First-principles data

formula, symmetry, case, method, remark, formation energy [eV/atom], experiment
Mn2PdCdSb2, Pm, -, vdW-DF2, "doubtful: the cells may differ in a second way, such as a distortion that only some of them made, so their differences needn't come from the stated change", 0.05, -
Cd4ZnTe5, R3m, -, PBEsol, -, -0.37, -
Ca6ZnCoTi2O12, R32, -, LDA, doubtful: it includes the strain energy of another functional's geometry, -3.05, -
K3MoBr6, Fm-3m, -, PBEsol, -, -1.33, -
CoSBr, Pmmn, -, rev-vdW-DF2, -, -0.62, -
Sc3Si6N11, P4bm, -, PBEsol, -, -1.36, -
ilmenite (FeTiO3), -, -, PBE+rVV10L, doubtful: it includes the strain energy of another functional's geometry, -2.28, formation enthalpy -1235.5 kJ/mol (298 K)
Sn2S3Se, -, ultrathin sheet, PBEsol, -, -0.33, -
Pb2HfTiO6, P4mm, -, revPBE, doubtful: it includes the strain energy of another functional's geometry, -2.27, -
Cd6S2Se3Te, P31m, -, MACE-MPA-0 (machine-learned potential), -, -0.61, -
TiSiO4, Cmmm, -, MACE-MPA-0 (machine-learned potential), -, -2.94, -
AgAuS, Cmcm, -, LDA, -, 0.06, -